{"compound": "decomposition of surface-bound MoCl4 to surface-bound MoCl3 and Cl on Mo(110) with 7.1 coadsorbed NH per nm²", "system": "surface cell area 1.12 nm²", "method": "RPBE//rev-vdW-DF2", "remark": "the layer has a lower arrangement that the search missed; the barrier may be far too high, as the path may not begin at the reactant's lowest pose; the layer rearranges into a higher form than its reference, and a lower one may exist; the search may have missed a lower arrangement of the layer", "transition-state energy relative to the gas-phase reactant [eV]": -1.93, "change in apparent activation energy relative to the clean surface, both measured from the gas phase [eV]": 1.50}
{"compound": "reaction Ru(acac)2(CO)2* → Ru(CH3C(O)CHC(CH2)O)(acac)(CO)2* + H* on Ru(0001) precovered with 13.2 Al per nm²", "system": "1.59 nm² cell, acac: acetylacetonate", "method": "RPBE//rev-vdW-DF2", "remark": "the surface itself rearranges; the search may have missed a lower arrangement of the layer", "transition-state energy relative to the gas-phase reactant [eV]": 1.35}